formula & space group & system & method & result \\
\hline
triclinic ordered Al0.25Ga0.75O & P1 & - & r²SCAN & mean atomic volume 15 Å³/atom \\
cubic YSn3Sb4 & Pm-3m & - & LDA & density of states N(E) averaged over approximately E_F ± 0.4 eV 0.550 states/eV per atom \\
Cs2P2SO5 & Imm2 & +1% biaxial strain in the (001) plane & LDA & energy difference ΔE with respect to the unstrained lattice 0.584 meV atom⁻¹; mean biaxial stress (tension positive) 0.426 GPa \\
tetragonal MoPtAl2 & P4/mmm & -1% (001) biaxial strain & r²SCAN & lowest zone-center optical phonon frequency (negative if imaginary) 114.4 cm⁻¹ \\